formula & symmetry & case & method & remark & result \\
\hline
2H-tungsten diselenide & #194 & W vacancy, 2H polytype, at the measured lattice, charge 0, atom: Se with 2 W at 2.45 to 2.55 Å, 2.5 Å from the defect & HSE06 ΔSCF on r2SCAN geometries & such values missed their lab check, which had only other elements; the ground state's spin is unsure & Se 3d XPS chemical shift relative to the defect-free host -0.97 eV \\
diamond cubic silicon & #227 & Ge-Se pair (Ge_Si–Se_Si), charge 0, atom: Se with 3 Si at 2.49 to 2.53 Å and 1 Ge at 2.68 Å, part of the defect & HSE06 ΔSCF on r2SCAN geometries & such values missed their lab check, which had only other elements; one k-point can split like atoms by about 0.3 eV; less sure, as charge may have moved towards the hole & ΔEB(Se 3d) relative to Se_Si (q = 0) -0.09 eV \\